Calculated properties

Task: estimate the rev-vdW-DF2 result for the reaction Ru(CH2CHCHCH2)(PhEt)* + O* → Ru(PhEt)* + CH2CHCHCH2O* on Ru(10-11) (PhEt: ethylbenzene) (remark: this method missed its lab check; an adsorbate's ring lies on the surface, and has nearly left its metal; the barrier may be far too high, as the path may not begin at the reactant's lowest pose; an earlier saddle may be higher).
Answer: energy barrier measured from the isolated adsorbed reactants 2.25 eV

Task: estimate the optB88-vdW//rev-vdW-DF2 result for cyclo[C(O)CCH<sub>2</sub>CHCHCCHCH]* + O* → cyclo[C(O)CCHCHCHCCHCH]* + OH* on Rh(100) (remark: the same calculation in rev-vdW-DF2 missed its lab check).
Answer: energy barrier measured from the isolated adsorbed reactants 0.99 eV

Task: estimate the RPBE//rev-vdW-DF2 result for the reaction Ir(C2H4)2(Cp)* + H* → Ir(C2H4)2* + CpH* on Ir(211) precovered with 5.5 H per nm² (supercell area of 1.82 nm²) (remark: an adsorbate's ring lies on the surface, and has nearly left its metal; an earlier saddle may be higher).
Answer: energy barrier measured from the isolated adsorbed reactants 0.50 eV

Task: estimate the optB88-vdW//rev-vdW-DF2 result for the reaction MoBr<sub>4</sub>* + H* → MoBr<sub>3</sub>* + HBr* on Si-terminated tetragonal MoSi<sub>2</sub>(112) precovered with 7.3 H per nm² (supercell area of 1.24 nm²) (remark: the same calculation in rev-vdW-DF2 missed its lab check on clean surfaces' barriers; the surface itself rearranges; the layer rearranges into a higher form than its reference, and a lower one may exist; only an estimate, as no saddle converged).
Answer: energy barrier measured from the isolated adsorbed reactants 1.71 eV

Q: What does rev-vdW-DF2 give for the surface step NH<sub>3</sub>* + I* → NH<sub>2</sub>* + HI* on the Si/Ti-terminated (0001) face of Ti<sub>5</sub>Si<sub>3</sub> (remark: this method missed its lab check; the program warned about an electronic state; the saddle has no imaginary mode on a rigid slab; the barrier may be too low, as DFT didn't follow the whole path; a much lower path may exist)?
A: The energy barrier measured from the isolated adsorbed reactants is 2.47 eV.

Task: estimate the RPBE//rev-vdW-DF2 result for the reaction Si3H8* + Br* → SiH3SiH2SiH2* + HBr* on Si/Ti-terminated C54-TiSi2(131) (axes a < b < c) (remark: the saddle has no imaginary mode on a rigid slab; close to its periodic image, so may depend on the cell's size).
Answer: energy barrier measured from the isolated adsorbed reactants 2.10 eV

Task: estimate the rev-vdW-DF2 result for the surface step Hf(NH)Br<sub>2</sub>* + H* → Hf(NH)Br* + HBr* on the Hf/N-terminated (100) face of HfN (remark: this method missed its lab check; freeing the products takes more than this barrier; the path's real top is probably higher; only an estimate, as no saddle converged; a reactant or product has no intact minimum).
Answer: energy barrier measured from the isolated adsorbed reactants 2.67 eV

Q: What does RPBE//rev-vdW-DF2 give for the conversion of adsorbed AlH(CH₃)₂ and adsorbed RuCl₄ into adsorbed AlH(CH₃)₂Cl and adsorbed RuCl₃ on Al/Ru-terminated RuAl(110) (remark: close to its periodic image, so may depend on the cell's size; the barrier may be too low, as DFT didn't follow the whole path)?
A: The energy barrier measured from the isolated adsorbed reactants is 1.30 eV.

Task: estimate the rev-vdW-DF2 result for the conversion of Si<sub>2</sub>H<sub>6</sub>* and I* to SiH<sub>3</sub>SiH<sub>2</sub>* and HI* on the Si-terminated (210) facet of HfSi (unit cell with b < c < a) (remark: this method missed its lab check; an adsorbate has partly split; the barrier may be too low, as DFT didn't follow the whole path; the barrier may be far too high, as the path may not begin at the reactant's lowest pose).
Answer: energy barrier measured from the isolated adsorbed reactants 1.79 eV